Calculated properties

formula & symmetry & theory & remark & energy of mixing from InGaSb2 and InGaP2 in the P3m1 structure [meV/atom] \\
\hline
monoclinic ordered In0.5Ga0.5Sb0.5P0.5 & Cm & DFT (r2SCAN) & doubtful: it includes the strain energy of another functional's geometry & 6.456 \\